Simulation summary

At the r²SCAN, for the best-conducting or the mean polarisation level, Nb6GaC4 (space group P63/mmc) (remark: above a zero of ε1 at 0.75 eV that is too damped to count) shows an Epl of the lowest plasmon mode (best-conducting or average polarization) of 21.87 eV. According to r2SCAN, Nb2Ti2C3 (space group C2/m, monoclinic) has a photon-energy span of the hyperbolic band of 0.00 eV, a C* of 3, a L* colour parameter of 75, a CIE a* of 2, a yellowness (b*) of 2 and a smallest principal value of ħω_p of 2.82 eV. At the HSE06 level, BeHgTe2 (space group I-42d, tetragonal) shows a calculated smallest direct gap of 1.91 eV. According to r²SCAN+U, Mo2Fe2MgO8Cl2 (space group C2/m, monoclinic) has a calculated smallest direct gap of 2.30 eV and a calculated electronic band gap Eg with SOC included of 2.27 eV. According to r2SCAN, GaLa4Si3 (space group Pmm2, orthorhombic) has a V/N of 26.5 Å^3/atom. According to linear response in r²SCAN, Y2MgGa2 (space group P4/mbm) has an electron-phonon coupling strength of 0.39. According to PBEsol, WScC2 (space group I4_1/amd, tetragonal) has an electron-phonon-coupling-weighted log-average phonon energy of 16.7 meV, a λL (clean limit) of 56 nm, a ξ0 (clean limit) of 69 nm, a relative spread of the superconducting gap Δk across the Fermi surface of 55 % and a λ × mean-squared phonon energy of 962 meV². At the GW (G₀W₀@r²SCAN) level, NdNaO2 (space group I4_1/amd, tetragonal) (start: r²SCAN) (remark: 4f levels left out) shows a calculated Eg of 5.61 eV.